Calculated properties

[AMSET (r²SCAN's bands fitted to HSE06's, with spin-orbit coupling)] tetragonal AlGa₃In₈As₁₂ (space group I4̄), temperature: 300, bands: hse06, carriers: electrons, doping: 19: AMSET thermopower at n = 10¹⁹ cm⁻³ and T = 300 K = -44 uV/K, peak n-type thermoelectric power factor S²σ at 300 K from AMSET = 11.8 μW/(cm K²), (S²σ)_max along the best-performing axis (n-type, T = 300 K, AMSET) = 12.0 μW/(cm K²), best-to-worst-axis S²σ ratio at 300 K from AMSET, at the electron concentration that maximizes the best-axis S²σ = 1.0, maximum figure of merit zT under electron doping at 300 K using an assumed lattice thermal conductivity = 0.27